GaBi$_{2}$O$_{4}$F (C2/m) was studied in PBEsol, where its bulk modulus equals 102 GPa.
AuV (P4/nmm) was studied in PBEsol, where its bulk modulus equals 193 GPa.
Ti$_{4}$AsPS$_{4}$ (P2/m) was studied in rVV10, where its bulk modulus equals 54 GPa.
Ca2HgCuP2 (P-6m2) was studied in PET-MAD-S 1.6 (machine-learned potential), where its bulk modulus equals 63 GPa.
Ga$_{2}$Sc$_{2}$La (I4/mmm) was studied in PBEsol, where its bulk modulus equals 68 GPa.
BaFe2Si2N (I4/mmm) was studied in HSE06 (remark: doubtful), where its bulk modulus equals 62 GPa.
Within PBEsol, Zr$_{2}$HfO$_{6}$ (P-31m) is found to have a bulk modulus of 205 GPa.
CsKAuAs (Ama2) was studied in HSEsol+SOC, where its bulk modulus equals 20 GPa.
Within HSE06, CuPt$_{2}$W (P4/mmm) is found to have a bulk modulus of 236 GPa.
Ti$_{2}$HfGeO$_{8}$ (Cmmm) was studied in PBEsol, where its bulk modulus equals 225 GPa.
Within PBEsol, Sr2Ag8ZnHg (P-6m2) is found to have a bulk modulus of 75 GPa.
Within PBEsol, InCoPdSc (F-43m) is found to have a bulk modulus of 134 GPa.
In$_{4}$PAs$_{2}$Sb (P-4m2) was studied in HSE06, where its bulk modulus equals 56 GPa.
MgCo2In (Fm-3m) was studied in LDA, where its bulk modulus equals 149 GPa.
Rb2K2CdSb2 (R-3m) was studied in PBEsol, where its bulk modulus equals 12 GPa.
Within r2SCAN, Al3PTe2 (I4/mmm) is found to have a bulk modulus of 38 GPa.
Within PBEsol, Cu$_{3}$GeN (Pm-3m) is found to have a bulk modulus of 146 GPa.
Within GFN1-xTB (tight binding), PbSi$_{5}$C$_{6}$ (C222) is found to have a bulk modulus of 189 GPa.
Within PBEsol, Sc$_{4}$CS$_{2}$ (Cmmm) is found to have a bulk modulus of 92 GPa.
AgAlSiO4 (I-4) was studied in MACE-MPA-0 (machine-learned potential), where its bulk modulus equals 68 GPa.
Within HSE06, Pt$_{7}$Sc (Fm-3m) is found to have a bulk modulus of 241 GPa.
AuSnAs (P3m1) was studied in HSE06, where its bulk modulus equals 85 GPa.
NbCsK$_{2}$O$_{4}$ (I-4) was studied in MACE-MPA-0 (machine-learned potential), where its bulk modulus equals 29 GPa.
AlPt$_{2}$Lu$_{2}$ (Immm) was studied in SevenNet-l3i5 (machine-learned potential), where its bulk modulus equals 117 GPa.
Ni$_{2}$CaSi (Pmmn) was studied in PET-OMat-S (machine-learned potential), where its bulk modulus equals 72 GPa.
Within PBEsol, VTaMo$_{2}$C$_{4}$ (R-3m) is found to have a bulk modulus of 344 GPa.
CoCuIn2 (Imm2) was studied in MACE-MPA-0 (machine-learned potential), where its bulk modulus equals 79 GPa.
SrMg5Bi4 (P-3m1) was studied in r2SCAN, where its bulk modulus equals 39 GPa.
TiW6 (R-3m) was studied in MACE-MPA-0 (machine-learned potential), where its bulk modulus equals 324 GPa.
Within Stillinger-Weber (force field), ZnHg$_{3}$STe$_{3}$ (Amm2) is found to have a bulk modulus of 49 GPa.
Zn$_{2}$TiMg (Fm-3m) was studied in HSE12, where its bulk modulus equals 87 GPa.
Within PET-OMat-S (machine-learned potential), WNb2Mo3 (Cmmm) is found to have a bulk modulus of 231 GPa.